PBE run on TiN electrode on the HfO2/SiO2 bilayer (1.8 nm/0.5 nm) with 2 N at the O plane and 2 Al at the cap plane finished: Vth = 0.284 V, log10 of the gate leakage current density = -2.61 A/cm², channel carrier density n_s = 7.62 10¹²/cm², effective metal work function = 4.48 eV, work of separation = 5.39 J/m²
drift-diffusion with the PBEsol/HSE06 barrier run on TiC on 2.5 nm HfO2 and 0.7 nm SiO2, oxygen plane with 3 N, contact plane with 4 Al finished: Vth = 0.0189 V